Simulation summary

formula  space group  case  functional  remark  result
TmBi2O4I  No. 123  at 300 K  DFT (r2SCAN)  -  frequency below which heat is carried in 100 nm grains (50%) 73 cm-1; frequency below which heat is carried in 100 nm grains (90%) 312 cm-1
CuAl  No. 51  -  DFT (r2SCAN)  -  mean phonon frequency (Cu) 145 cm-1; mean phonon frequency (Al) 272 cm-1
Ag3SnF7  Cm  -  DFT (r2SCAN)  -  computed least direct gap with spin-orbit coupling 1.39 eV
Ba2AuSb  Fm-3m  holes  r2SCAN + SOC  The undoped crystal's own electrons and holes change the coefficient by 10 μV/K or more up to 10¹⁹ per cm³ at 900 K, and the second set's often at heavier doping and lower temperature too. Those values hang on the gap, and on giving electrons and holes the same relaxation time. r2SCAN usually makes a gap too narrow. HSE06 gives these bands a gap of 0.90 eV  Seebeck coefficient at 900 K (doping 1e+18 per cm³) 199 μV/K; Seebeck coefficient at 900 K (doping 1e+19 per cm³) 484 μV/K; Seebeck coefficient at 900 K (doping 1e+20 per cm³) 310 μV/K; Seebeck coefficient at 900 K (doping 1e+21 per cm³) 136 μV/K
germanium monosulfide  No. 11  -  r2SCAN + SOC  The undoped crystal's own electrons and holes change the coefficient by 10 μV/K or more up to 10¹⁹ per cm³ at 600 K and up to 10¹⁹ at 900 K, and the second set's often at heavier doping and lower temperature too. Those values hang on the gap, and on giving electrons and holes the same relaxation time. r2SCAN usually makes a gap too narrow. HSE06 gives these bands a gap of 0.47 eV  undoped conductivity over relaxation time (300 K) 0.014 ×10¹⁸ per Ω m s; undoped conductivity over relaxation time (600 K) 0.36 ×10¹⁸ per Ω m s; undoped conductivity over relaxation time (900 K) 1.4 ×10¹⁸ per Ω m s
La2NSeF  No. 12  -  DFT (r2SCAN)  -  rms displacement at 298 K (Se, a) 0.144 Å; rms displacement at 298 K (Se, b) 0.091 Å; rms displacement at 298 K (Se, c) 0.117 Å; rms displacement at 298 K (F, a) 0.096 Å; rms displacement at 298 K (F, b) 0.092 Å; rms displacement at 298 K (F, c) 0.107 Å
Y(SeO3)F  No. 14  at 300 K  DFT (r2SCAN)  -  frequency below which heat is carried in 100 nm grains (50%) 63 cm-1; frequency below which heat is carried in 100 nm grains (90%) 215 cm-1
La3MnS6  Cmc21  at 300 K  r2SCAN+rVV10  -  lattice thermal conductivity (a) 1.7 W/(m K); lattice thermal conductivity (b) 1.6 W/(m K); lattice thermal conductivity (c) 1.9 W/(m K)
ilmenite-type lithium niobate  -  at 300 K  DFT (r2SCAN)  -  cubic forces at classical thermal displacements percent of harmonic 15; four phonon percent of heat carrying phonons scattering 16; tunnelling percent of conductivity 19
Li4SrN2  No. 141  -  DFT (r2SCAN)  -  rms displacement along one axis at 0 K (Li) 0.084 Å; rms displacement along one axis at 0 K (Sr) 0.042 Å; rms displacement along one axis at 0 K (N) 0.063 Å
PtGeTe  P213  at 600 K  DFT (r2SCAN)  -  frequency below which heat is carried in 100 nm grains (50%) 63 cm-1; frequency below which heat is carried in 100 nm grains (90%) 113 cm-1
MgZn3Se4  P-43m  electrons  r2SCAN + SOC  -  Seebeck coefficient at 900 K (doping 1e+18 per cm³) -398 μV/K; Seebeck coefficient at 900 K (doping 1e+19 per cm³) -209 μV/K; Seebeck coefficient at 900 K (doping 1e+20 per cm³) -73 μV/K